With r²SCAN+U, we obtain for FeMoO4·H2O (C2/c) a calculated E_gap of 2.3 eV.

Calculations on InCl (Fm3̄m) (start: HSE06) with GW (G₀W₀@HSE06) yield a calculated E_gap of 2.8 eV.